First-principles data

With optB88-vdW//rev-vdW-DF2, we obtain for the reaction N2H4* → 2 NH2* on Ru(10-15) precovered with 2.4 Me-amd per nm² (1.69 nm² cell, Me-amd: N,N'-dimethylacetamidinate) (remark: the same calculation in rev-vdW-DF2 missed its lab check on clean surfaces' barriers; the clean surface's cell may differ in width) an energy of the transition state less that on the clean surface, both relative to the gas of 0.59 eV.

Calculations on the reaction CH3CH2I* → C2H5* + I* on Ir(111) precovered with 1.9 (EtCp) per nm² (1.61 nm² cell) with rev-vdW-DF2 (remark: this method missed its lab check on clean surfaces' barriers; the clean surface's cell may differ in width; further bonds break past the saddle) yield an energy of the transition state less that on the clean surface, both relative to the gas of 0.38 eV.

With r2SCAN+rVV10//rev-vdW-DF2, we obtain for the reaction Rh(C2H4)2(Cp)* + O* → Rh(cyclo[CCHCHCHCH])(C2H4)2* + OH* on Rh(211) precovered with 7.9 O per nm² (1.78 nm² cell) (remark: the same calculation in rev-vdW-DF2 missed its lab check on clean surfaces' barriers; the layer rearranges into a higher form than its reference, and a lower one may exist; the slab's lower magnetic state isn't used; the clean surface's cell may differ in width) an energy of the transition state less that on the clean surface, both relative to the gas of 2.77 eV.